HSE06 run on adsorbed Si atom (Si_ad) on free-standing monolayer 1T-SnS2 (remark: the same atoms are lower as another defect; such sites, shapes and spins missed their lab check) finished: h_Si above the outer atomic plane (q = +1) = 0.22 Å, Bader charge of the Si atom in charge state +1 = 1.42 e, total spin magnetization for charge state 0 = 0.0 Bohr magnetons, shortest Si–S interatomic distance at charge 0 = 2.52 Å, h_Si above the outer atomic plane (q = 0) = 0.70 Å, Bader charge of the Si atom in charge state 0 = 0.83 e